amorphous 3:1:1 indium-gallium-zinc oxide, In atom (with a share of the trapped electrons; neighbours O at 2.13, 2.13 and 2.18 Å; nearest metal Ga at 2.60 Å; 2.73 Å from the defect) at interstitial H (charge -1; as a hydroxyl; nearest metals In at 2.7 Å, In at 2.7 Å, In at 2.7 Å, In at 2.8 Å and Ga at 3.1 Å) by DFT-r2SCAN (remark: a learned potential made the glass; metals trap two of the electrons, and in HSE06 such forms are almost never as stable as charge +1; includes a lasting rearrangement of the glass) → gain of s electrons in the atom's sphere (relative to the same atom without the defect) 0.16